Calculated properties

| Compound | Symmetry | lab value | Method | Result |
|---|---|---|---|---|
| ZnNi5Te | P4/mmm, No. 123 | - | r²SCAN | permittivity at 633 nm (ε1) -14; permittivity at 633 nm (ε2) 20 |
| Zn2RuCa2 | Immm, No. 71 | - | r²SCAN | reflectance (450 nm) 57 %; reflectance (550 nm) 55 %; reflectance (633 nm) 54 %; reflectance (650 nm) 55 % |
| W2CaSi2C | P4/mmm, No. 123 | - | r²SCAN | permittivity at 633 nm (ε1) 6.8; permittivity at 633 nm (ε2) 22 |
| Zn7S2O18H10 | P-1, No. 2 | - | r²SCAN | bulk modulus 66 GPa |
| Al3RhSr | P4/nmm, No. 129 | - | r²SCAN | electrons per atom (filled shells, Rh 4d) 8.5; band centre from the Fermi level (filled shells, Rh 4d) -3.16 eV; electrons per atom (filled shells, Al 3p) 2.4; band centre from the Fermi level (filled shells, Al 3p) -3.15 eV |
| RbPuAs2O8 | P-1, No. 2 | - | r²SCAN | electron mass (along b) 25 m_e |
| Cu5Rh | Cmmm, No. 65 | - | r²SCAN | mean Bader basin volume (Rh) 15.5 Å³; mean Bader basin volume (Cu) 11.2 Å³ |
| HfAg2RbCsTe4 | P2, No. 3 | - | r2SCAN+rVV10 | electrons per atom (filled shells, Hf 5d) 3.0; electrons per atom (filled shells, Te 5s) 1.8; band centre from the valence band top (filled shells, Te 5s) -10.69 eV; electrons per atom (filled shells, Te 5p) 4.7; band centre from the valence band top (filled shells, Te 5p) -2.05 eV |
| Sn3TeSe8 | R-3m, No. 166 | - | HSE | calculated least direct gap 1.19 eV; calculated band gap with spin-orbit coupling 0.30 eV; calculated least direct gap with spin-orbit coupling 1.08 eV |
| YMnF7 | P21/c | - | r2SCAN+U | elastic constant (C11) 123 GPa; elastic constant (C12) 35.7 GPa; elastic constant (C13) 49.9 GPa; elastic constant (C22) 80.3 GPa; elastic constant (C23) 42.2 GPa; elastic constant (C33) 114 GPa |
| CsBa2NpO5 | Immm | - | r²SCAN | formation energy -2.96 eV/atom |
| HfAg2F6 | C2/c, No. 15 | - | r²SCAN | electron mass (at 12° from [101]) 0.51 m_e; electron mass (along b) 0.54 m_e; electron mass (at 9° from [10−1]) 0.65 m_e |
| AuSbF6 | P-1, No. 2 | - | r²SCAN | electrons per atom (filled shells, F 2p) 5.6; band centre from the valence band top (filled shells, F 2p) -4.56 eV |
| RhCoTi4 | P4/mmm, No. 123 | - | r²SCAN | magnetic moment 0.00 μB/atom |
| Zn2TlCsCl6 | C2/c, No. 15 | - | r2SCAN+rVV10 | field gradient Vzz (Zn) 4.47 ×10²¹ V/m²; field gradient's asymmetry (Zn) 0.71; quadrupole coupling size (Zn) 13.2 MHz; highest NQR line (Zn) 3.66 MHz |
| GaMn | I4_1/amd, No. 141 | - | r²SCAN | mean Bader basin volume (Mn) 12.7 Å³; mean Bader basin volume (Ga) 15.5 Å³ |
| La6Sb3P2Se | C2/m, No. 12 | - | r2SCAN+rVV10 | interband ε2 (3 eV) 9.7; interband ε2 (5 eV) 7.6 |
| aluminium oxide | P1, No. 1 | Al2O3 (corundum, R-3c): refractive index = 1.768 (at 589.3 nm, birefringent); Al2O3 (phase not stated): electronic permittivity = 3.1 (from n squared), size of the birefringence = 0.008 | r2SCAN shifted to the HSE06 gap | refractive index at long wavelengths 1.66; electronic permittivity 2.75; refractive index at 589 nm 1.67; birefringence at long wavelengths 0.009; birefringence at 589 nm 0.009; Abbe number 80 |
| GaAg2Y3 | P4/mmm, No. 123 | - | r²SCAN | nearest neighbours (Y–Ga) 3.10 Å; nearest neighbours (Y–Ag) 3.13 Å |
| Al2GeO5 | Pnnm, No. 58 | - | r²SCAN | gap slope with pressure 23.8 meV/GPa; calculated gap slope with log volume -3.54 eV; calculated least direct gap slope with log volume -3.54 eV; hydrostatic bulk modulus 149 GPa |
| In2Ca5 | Ibam, No. 72 | - | r²SCAN | mean Bader basin volume (Ca) 18.7 Å³; mean Bader basin volume (In) 69.5 Å³ |
| LiPuO6P | P-1, No. 2 | - | HSE | calculated band gap 3.16 eV |
| ReKRbBr6 | P-31c, No. 163 | - | r2SCAN+rVV10 | nearest neighbours (Re–Br) 2.52 Å; nearest neighbours (K–Br) 3.29 Å; nearest neighbours (Rb–Br) 3.40 Å |
| MoW4Cu5Sr10O30 | I4/m, No. 87 | - | HSE | calculated band gap 3.14 eV |